Computed values

bare monoclinic HfO2(-111), Si atom (bonded to 3 Cl and Si) of intact adsorbed Si2Cl6, coverage 0.76 per nm² by HSE06 ΔSCF on r²SCAN+rVV10 geometries (remark: not checked against measurements; at best metastable, as a reacted form is lower) => core-level Si 2p3/2 binding-energy shift (relative to Si bonded to 3 Cl and Si in gaseous Si2Cl6) -1.54 eV